Cs2MoOI5 [I4mm]
functional: GGA-PBEsol
remark: not the ground state
reciprocal of the direction-averaged inverse hole effective mass: 2.078 m_0
maximum spin magnetic moment on a single atom: 0.418 μB